First-principles data

| crystal | case | method | remark | initial-state part of the Cu 2p3/2 shift (relative to Cu bonded to 2 O and 2 C in gaseous Cu(hfac)(vtms)) [eV] |
|---|---|---|---|---|
| silanol-terminated SiO₂ (α-cristobalite, (101) face) with 4.9 single ≡Si–OH sites per nm² | Cu atom (in C5HCuF6O2; bonded to 2 O, and to O of the surface) of the adsorbed product of the step O-H* + Cu(hfac)2 → O-Cu(hfac)* + Hhfac, θ = 0.61 nm⁻² | r²SCAN ΔSCF on r²SCAN+rVV10 geometries | not checked against measurements; the product may have lower forms; about the mean of a spin-split line; functionals disagree widely; less sure for a transition metal in a compound | 2.00 |